B2GP-PLYP-D3(BJ)//ωB97X-D3(BJ) run on gas-phase ion-pair formation e⁻ + AlMe2(SH) → AlMe(SH)⁺ + CH3⁻ + e⁻ (remark: not checked against measurements) finished: reaction threshold energy from thermochemistry at 0 K = 10.13 eV
ωB97M-V//ωB97X-D3(BJ) run on gas-phase dissociative electron attachment e⁻ + BF3(py) → BF2(py)⁻ + F, py: pyridine (remark: not checked against measurements) finished: reaction threshold energy from thermochemistry at 0 K = 5.30 eV
PBE0-D3(BJ)//ωB97X-D3(BJ) run on gas-phase dissociative electron attachment e⁻ + Ti(NEtMe) → Ti + NEtMe⁻ (remark: not checked against measurements; a ground state's spin is unsure) finished: reaction threshold energy from thermochemistry at 0 K = 2.59 eV
r2SCAN-D4//ωB97X-D3(BJ) run on gas-phase dissociative ionization e⁻ + TaCl5(NCMe) → TaCl4(NCMe) + Cl⁺ + 2 e⁻, NCMe: acetonitrile (remark: not checked against measurements) finished: reaction threshold energy from thermochemistry at 0 K = 16.75 eV
B2GP-PLYP-D3(BJ)//ωB97X-D3(BJ) run on gas-phase dissociative electron attachment e⁻ + SnMe3(SiMe3) → SnMe2(SiMe3) + CH3⁻ (remark: not checked against measurements) finished: reaction threshold energy from thermochemistry at 0 K = 2.86 eV
r2SCAN-D4//ωB97X-D3(BJ) run on the gas-phase dissociative ionization e⁻ + Pd(acac) → Pd⁺ + acac + 2 e⁻, acac: acetylacetonato (remark: not checked against measurements) finished: reaction threshold energy from thermochemistry at 0 K = 11.35 eV
ωB97M-V//ωB97X-D3(BJ) run on gas-phase dissociative electron attachment e⁻ + MoO2Cl(NEt2) → MoO2Cl⁻ + NEt2 (remark: not checked against measurements; a ground state's spin is unsure) finished: reaction threshold energy from thermochemistry at 0 K = 0.99 eV
ωB97M-V//ωB97X-D3(BJ) run on electron-attachment-induced fragmentation of vapor-phase ICl2 into ICl⁻ and neutral Cl (remark: not checked against measurements) finished: reaction threshold energy from thermochemistry at 0 K = -1.66 eV